First-principles data

clean Ge(001)-(2×1) apart from the reaction site, reaction SbH* → Sb* + H* (decomposition of an adsorbed fragment; the group's H moves to a surface Ge atom that is three or more bonds from its site) bridging neighbouring atoms of two dimers in one row (Ge and Ge), 2.56 nm² cell by RPBE//r²SCAN+rVV10 (remark: r2SCAN+rVV10 missed its lab check on barriers) → activation energy 1.16 eV, reverse barrier height Eb,rev 1.38 eV
free-standing α-Ga2O3(10-10) thin film (corundum, R-3c, 10 cation layers), indexed on a 5.0 × 5.0 × 13.4 Å cell, with 3 H2O taken up on each face per 67 Å² cell by r²SCAN+rVV10 (remark: not checked against measurements; sensitive to the arrangement of H) → vacuum-level difference ΔE_vac between the two sides (absolute value) 0.00 eV
cubic Fe in Im-3m, No. 229, in shear on (110) along [001], other stresses relaxed by RPBE (remark: the same calculation in PBEsol missed its lab check; functionals differ widely for this metal; in PBEsol an instability sets in before the peak) → theoretical strength in shear τth (first local maximum of the Cauchy stress) 15.6 GPa
bixbyite In2O3 in Ia-3, No. 206, defect pair of a substitutional N impurity at the O site and a substitutional Mo impurity at the In site, charge +2, on the In site with 6 O at 2.13 to 2.23 Å, atom: O with 1 Mo at 1.90 Å and 3 In at 2.30 to 2.42 Å, 1.9 Å from the defect by HSE06 ΔSCF on r²SCAN geometries (remark: such values missed their lab check) → ΔEB(O 1s) relative to the perfect crystal 1.35 eV
Ta impurity at the fcc Cu Σ9[1-10](111)/(-1-15) asymmetric tilt grain boundary, one solute atom per 1.00 nm² by DFT-PBEsol (remark: the same calculation in r2SCAN missed its lab check) → min E_seg vs. substitutional solute in bulk Cu (E_seg < 0: segregation favored) -0.49 eV
reaction Ni(EtCp)2(g) + 5/2 (CH3)3CNH2(g) → Ni(s) + 43/4 C2H4(g) + 5/2 HCN(g) by r²SCAN+rVV10//rev-vdW-DF2 (remark: this method missed its lab check, putting depositions too far uphill) → ΔE_elec of reaction 13.14 eV, ΔG_rxn (200 °C, each gas at 1 bar) 4.56 eV, ΔG_rxn (300 °C, each gas at 1 bar) 2.99 eV, ΔG_rxn (400 °C, each gas at 1 bar) 1.43 eV
V_Si near the interface of SiO2 on strain-relaxed Si0.25Ge0.75(001), 0.2 Å into the amorphous SiO2 from interface 1, at a site bonded to 2 O + 2 Si by TASK (remark: one site in one model; the defect moves or rebonds away from this site; includes a wider rearrangement of the stack; not converged with the cell's size; the same calculation in HSE06 missed its lab check) → 0/-2 CTL relative to the Si0.25Ge0.75 VBM 0.81 eV
the reaction MoF6* + Al* → MoF5* + AlF* on Mo(110) precovered with 14.3 Al per nm², 1.12 nm² cell by harmonic transition-state theory on r²SCAN+rVV10//rev-vdW-DF2 (remark: the same calculation in rev-vdW-DF2 missed its lab check on clean surfaces' barriers; an adsorbed state may be short-lived; the path may rise further; only an estimate, as no saddle converged; may be too fast, as any rise to the separated fragments isn't counted) → log10(kf/s⁻¹) at 200 °C, per site at unit coverages 6.9, log10(kf/s⁻¹) at 300 °C, per site at unit coverages 7.8, log10(kf/s⁻¹) at 400 °C, per site at unit coverages 8.4
tetragonal AlInP2 in P-4m2, No. 115, Mo interstitial by r²SCAN with HSE06 band edges (remark: a lower state may be missing; such peaks were too low in GaN) → photoluminescence peak energy for radiative recombination of a valence-band hole with the defect in charge state 0 0.98 eV
HfSSe-on-SnS2 bilayer with the HfSSe layer ordered Se-Hf-S upward, in the intermediate stacking midway between AbC AbC and AbC BcA, sites lettered from the bottom, anions in capitals, strained to a common lattice by rev-vdW-DF2 (remark: not checked against measurements) → ΔV (top vacuum − bottom vacuum) 70.5 mV
SnF4 (001), reaction Sn* + 4 F* + 2 Hacnac(g) → Sn vacancy + SnF2(acnac)2(g) + 2 HF(g) (acnac = 4-iminopent-2-en-2-olate) at a top Sn atom (originally bonded to 6 F), 1.65 nm² cell by HSE06-D3(BJ)//r²SCAN+rVV10 (remark: r2SCAN+rVV10 missed its lab check on which materials etch) → net reaction energy per atom removed 2.99 eV
bulk FeCl2 in C2/m, etch reaction FeCl2(s) + CH3CN(g) → FeCl2(CH3CN)(g) by r²SCAN+rVV10 → net reaction energy per atom removed 1.07 eV
gas-phase abstraction Rh(EtCp)(cod) + H → Rh(cyclo[C(CHCH3)CHCHCHCH])(cod) + H2, cod: 1,5-cyclooctadiene by transition-state theory with Eckart tunneling on PW6B95-D3(BJ)//ωB97X-D3(BJ) (remark: not checked against measurements) → log10 rate constant (cm3 molecule-1 s-1, 100 °C, high-P limit) -11.6, log10 rate constant (cm3 molecule-1 s-1, 200 °C, high-P limit) -11.4, log10 rate constant (cm3 molecule-1 s-1, 300 °C, high-P limit) -11.3, log10 rate constant (cm3 molecule-1 s-1, 400 °C, high-P limit) -11.1
C in Fd-3m, Be on C's site next to O on C's site, net spin 1 μB at charge +1 and 0 μB at charge 0 by HISS (remark: from an extrapolated curve; such barriers missed their lab check, and real ones can be far lower) → classical thermal barrier for hole capture from the 1D configuration-coordinate model, starting charge state 0 0.04 eV
amorphous InGaO_x (In/Ga = 1/5), O atom (bonded to 3 Ga; 3.80 Å from the defect) at an O vacancy (charge 0; the missing O was bonded to 4 Ga; nearest metals Ga at 1.5 Å, Ga at 2.0 Å, Ga at 2.3 Å, Ga at 2.4 Å and Ga at 3.3 Å) by LAK on r²SCAN geometries (remark: such values missed their lab check; a learned potential made the glass) → ¹⁷O quadrupole coupling C_Q (eQV_zz/h) 2.78 MHz
monoclinic ZrO2, substitutional Ti impurity at the Zr site, charge -1, spin 1/2, about C1 symmetry, nucleus: Zr with 7 O at 2.08 to 2.27 Å, 3.45 Å from the atom with the most spin by r²SCAN on HSE06 geometries → Voronoi spin population of the atom 0.005 electrons
amorphous phase of In-Ga-Zn-O with 3:1:1 cation stoichiometry, O atom (bonded to 3 In and 1 Zn; 3.95 Å from the defect) at an O vacancy holding one H (charge +1; as H on metal; the missing O was bonded to 3 In and 1 Zn; nearest metals In at 2.1 Å, In at 2.2 Å, Zn at 2.2 Å, In at 2.4 Å and Ga at 2.9 Å) by HSE06 on r²SCAN geometries (remark: such values missed their lab check; a learned potential made the glass) → ¹⁷O quadrupole coupling C_Q (eQV_zz/h) -1.27 MHz
clean CoSi2(111) (Si-Co-Si trilayer at the surface) after uptake of 24.6 O/nm², 1.10 nm² cell by r²SCAN+rVV10 (remark: a rebuilt layer, which a real surface needn't reach; the slab may be too thin) → electron work function 5.31 eV, work function change upon surface modification -0.02 eV
2H-WSe2 in P63/mmc, Cl on Se's site next to O on Se's site, 2H polytype, at the measured lattice, charge +1, C3v symmetry, local vibrational mode: the 2nd highest of 4, 2-fold degenerate by DFT (r2SCAN) → wave number within the harmonic approximation 506 cm-1, ¹⁸O-labelled mode wavenumber in the harmonic approximation (label replacing the ¹⁶O of the defect) 478 cm-1
quartz (SiO2) in P3221, No. 154, defect pair of a substitutional Zr impurity at the Si site and a substitutional Mg impurity at the Si site, charge -2, atom: Mg with 4 O at 1.87 to 1.92 Å, part of the defect by PBEsol ΔSCF on r²SCAN geometries (remark: such values missed their lab check, which had only other elements; the frozen core may make Mg's shifts 10 to 20% too large) → Mg 2p BE shift referenced to the magnesium-on-silicon defect with charge -2 0.14 eV
diffusion of subsurface S toward the stepped Ir(211) surface, 1.4 S atoms/nm², from its most stable site up to 2.15 Å deep to that on the surface by BEEF-vdW on rescaled rev-vdW-DF2 geometries (remark: not checked against measurements; a host atom moved far off its site; the saddle leads to a state with a displaced host atom) → overall barrier height excluding zero-point energy 0.12 eV
oxygen vacancy near the a-SiO2/β-Ga2O3(010) interface, 2.4 Å into the β-Ga2O3 from interface 1, at a site bonded to 4 Ga by HISS (remark: one site in one model; the same calculation in HSE06 missed its lab check) → U_eff (q = +1) -0.78 eV
pristine Ta(110), ordered monolayer of the sulfonic acid C18H38O3S (R-SO3H → RSO3* + ½ H2, R = octadecyl), 5.21 molecules per nm², 2 per cell by rev-vdW-DF2 (remark: this kind of calculation missed its lab check; such changes were mostly too negative) → coating-induced work function change -3.08 eV
beta-Si3N4 in P63/m, Mg on Si's site next to Si on N's site, on the N site with 3 Si neighbours at a mean 1.73 Å, net spin 1 μB at charge +2 and 0 μB at charge +1, in a metastable form at charge +2 by DD-r²SCAN (remark: such values missed their lab check) → reorganization energy in charge state +2, from the optimized geometry of charge state +1 1.17 eV, Huang–Rhys factor for lattice relaxation after the charge-state change +1 → +2, evaluated in charge state +2 19, effective phonon energy at charge +2, +2/+1 configuration coordinate 56 meV, reorganization energy in charge state +1, from the optimized geometry of charge state +2 1.28 eV, Huang–Rhys factor for lattice relaxation after the charge-state change +2 → +1, evaluated in charge state +1 22, effective phonon energy at charge +1, +2/+1 configuration coordinate 52 meV